First-principles data

Within r2SCAN+rVV10, CsCl-type ZrCo is found to have a spin magnetic moment of Zr of 0.21 Bohr magnetons and a spin magnetic moment of Co of 1.48 Bohr magnetons.